First-principles data

| Formula | Space group | Functional | Average nearest-neighbor distance around Lu (CN = 7) [angstrom] | Average nearest-neighbor distance around La (CN = 7) [angstrom] |
|---|---|---|---|---|
| monoclinic lanthanum lutetium oxide (LaLuO₃) | C2/m, no. 12 | HSE06 | 2.409 | 2.477 |